{"formula": "La2Rh2Bi", "sg": "P4/mbm, no. 127", "case": "(100) surface, d_slab = 3.8 Å", "xc": "PET-OMAD-S (machine-learned potential)", "surface energy γ [J/m²]": 0.95}
{"formula": "KTl2Br3", "sg": "Immm, no. 71", "case": "(010) surface, d_slab = 16.4 Å", "xc": "mBEEF", "remark": "doubtful: it includes the strain energy of another functional's geometry", "surface energy γ [J/m²]": 0.11}
{"formula": "Sr2HgAsSb", "sg": "Cmc2_1, no. 36", "case": "(010) surface, d_slab = 16.7 Å", "xc": "HSE06 hybrid DFT", "surface energy γ [J/m²]": 0.65}
{"formula": "Co3Al4", "sg": "R-3m, no. 166", "case": "(10-11) surface, d_slab = 6.8 Å", "xc": "PET-OMat-S (machine-learned potential)", "surface energy γ [J/m²]": 2.04}
{"formula": "TaNbN", "sg": "P2_1/m, no. 11", "case": "(001) surface, d_slab = 10.8 Å", "xc": "r2SCAN meta-GGA", "surface energy γ [J/m²]": 3.06}
{"formula": "Y6P5As", "sg": "C2/m, no. 12", "case": "(010) surface, d_slab = 11.9 Å", "xc": "GAM", "remark": "doubtful: it includes the strain energy of another functional's geometry", "surface energy γ [J/m²]": 1.36}
{"formula": "PbCd2STe2", "sg": "P3m1, no. 156", "case": "(11-20) surface, d_slab = 9.3 Å", "xc": "r2SCAN meta-GGA", "surface energy γ [J/m²]": 0.22}
{"formula": "HfTi3Si4", "sg": "Pmc2_1, no. 26", "case": "(110) surface, d_slab = 8.3 Å", "xc": "r²SCAN+rVV10", "surface energy γ [J/m²]": 2.55}
{"formula": "vacancy-ordered double perovskite cesium tellurium bromide", "sg": "Fm-3m, no. 225", "case": "(111) surface, d_slab = 6.3 Å", "xc": "HSE06 hybrid DFT", "surface energy γ [J/m²]": 0.05}
{"formula": "Pd4Au3Al", "sg": "I4/mmm", "case": "(100) surface, 6.1 Å film", "xc": "PET-OMat-S (machine-learned potential)", "surface energy γ [J/m²]": 1.18}
{"formula": "Ta5Pt", "sg": "C2/m", "case": "(100) surface, 19.3 Å film", "xc": "MACE-MPA-0 (machine-learned potential)", "surface energy γ [J/m²]": 2.83}
{"formula": "LiPoO2Br", "sg": "P2_1/m, no. 11", "case": "(001) surface, d_slab = 7.2 Å", "xc": "r2SCAN meta-GGA", "surface energy γ [J/m²]": 0.82}
{"formula": "Ti5NbIr6", "sg": "Immm, no. 71", "case": "(001) surface, d_slab = 12.2 Å", "xc": "HISS", "remark": "doubtful: it includes the strain energy of another functional's geometry", "surface energy γ [J/m²]": 3.17}
{"formula": "zinc-blende aluminum arsenide", "case": "(110) surface, d_slab = 6.0 Å", "xc": "SevenNet-0 (machine-learned potential)", "surface energy γ [J/m²]": 0.59}
{"formula": "MgYAlGe2", "sg": "P3m1, no. 156", "case": "(11-20) surface, d_slab = 4.2 Å", "xc": "HSE06 hybrid DFT", "remark": "doubtful: it includes the strain energy of another functional's geometry", "surface energy γ [J/m²]": 0.95}
{"formula": "MgHfO3 (magnesium hafnate)", "sg": "R-3, no. 148", "case": "(10-11) surface, d_slab = 17.5 Å", "xc": "r2SCAN meta-GGA", "surface energy γ [J/m²]": 1.66}
{"formula": "Sr2AlBiO6", "sg": "I4/m, no. 87", "case": "(100) surface, d_slab = 5.6 Å", "xc": "DFT-LDA", "remark": "doubtful: it includes the strain energy of another functional's geometry", "surface energy γ [J/m²]": 1.30}
{"formula": "Ta5Ru", "sg": "P4/mmm", "case": "(110) surface, 4.5 Å film", "xc": "HSE06 hybrid DFT", "remark": "doubtful: it includes the strain energy of another functional's geometry", "surface energy γ [J/m²]": 2.82}
{"formula": "La2Au4Ag3", "sg": "Fmmm, no. 69", "case": "(001) surface, d_slab = 21.7 Å", "xc": "HSE12", "remark": "doubtful: it includes the strain energy of another functional's geometry", "surface energy γ [J/m²]": 0.84}
{"formula": "Mg5VRh6", "sg": "Cmmm, no. 65", "case": "(010) surface, d_slab = 12.9 Å", "xc": "DFT (PBEsol)", "surface energy γ [J/m²]": 1.54}
{"formula": "cadmium metagermanate perovskite", "case": "(100) surface, d_slab = 10.6 Å", "xc": "HSEsol+SOC", "remark": "doubtful: it includes the strain energy of another functional's geometry", "surface energy γ [J/m²]": 1.06}
{"formula": "Mo3RuCo2Si3", "sg": "P3m1, no. 156", "case": "(11-20) surface, d_slab = 5.9 Å", "xc": "r²SCAN+rVV10", "remark": "doubtful: it includes the strain energy of another functional's geometry", "surface energy γ [J/m²]": 2.58}
{"formula": "BaTeSe2", "sg": "C2/c", "case": "(001) surface, 14.4 Å film", "xc": "PET-OMat-S (machine-learned potential)", "surface energy γ [J/m²]": 0.16}
{"formula": "CaLa2Ir", "sg": "R-3m, no. 166", "case": "(11-20) surface, d_slab = 4.1 Å", "xc": "HSE12+SOC", "remark": "doubtful: it includes the strain energy of another functional's geometry", "surface energy γ [J/m²]": 0.81}
{"formula": "Ti2Ni3Si4", "sg": "Cmce, no. 64", "case": "(110) surface, d_slab = 9.4 Å", "xc": "PET-OMat-S (machine-learned potential)", "surface energy γ [J/m²]": 1.81}
{"formula": "Ba2SeTe", "sg": "R-3m, no. 166", "case": "(11-20) surface, d_slab = 14.3 Å", "xc": "DFT (PBEsol)", "surface energy γ [J/m²]": 0.59}
{"formula": "BaIr2B2", "sg": "I4/mmm, no. 139", "case": "(101) surface, d_slab = 7.4 Å", "xc": "DFT (PBEsol)", "surface energy γ [J/m²]": 1.62}
{"formula": "Au6AgIn3", "sg": "P2_1/m, no. 11", "case": "(001) surface, d_slab = 10.1 Å", "xc": "r2SCAN meta-GGA", "surface energy γ [J/m²]": 0.67}
{"formula": "AlSiCN", "sg": "P3m1, no. 156", "case": "(11-20) surface, d_slab = 7.7 Å", "xc": "r2SCAN meta-GGA", "surface energy γ [J/m²]": 2.67}
{"formula": "Ag4TeO5", "sg": "I4/m, no. 87", "case": "(001) surface, d_slab = 7.8 Å", "xc": "SevenNet-0 (machine-learned potential)", "surface energy γ [J/m²]": 0.35}
{"formula": "PdNiSn", "sg": "P2_1/m, no. 11", "case": "(001) surface, d_slab = 12.4 Å", "xc": "HSE06 hybrid DFT", "remark": "doubtful: it includes the strain energy of another functional's geometry", "surface energy γ [J/m²]": 0.85}
{"formula": "Sr2GeN2", "sg": "Cmce, no. 64", "case": "(110) surface, d_slab = 4.8 Å", "xc": "r2SCAN meta-GGA", "surface energy γ [J/m²]": 0.71}